Computed values

- Ru₂IrCo (100) surface (#139), 5.6 Å thick film: PBE DOS near EF (about ±0.2 eV) 1.780 states/eV per atom
- rock salt hafnium carbide (110) surface (#225), 4.9 Å thick film: PBEsol DOS near EF (about ±0.2 eV) 0.477 states/eV per atom
- manganese ditelluride (MnTe₂) (#205), (001) surface plane, 12.8 Å thick film: LDA DOS near EF (about ±0.2 eV) 0.602 states/eV per atom, spin polarization P close to the Fermi level 6.06 %, largest single-site spin moment (m_max) 3.490 μB
- VNbO₄ (100) surface (#44), 3.9 Å thick film: PBEsol (remark: doubtful) DOS near EF (about ±0.2 eV) 0.204 states/eV per atom, spin polarization P close to the Fermi level 98.37 %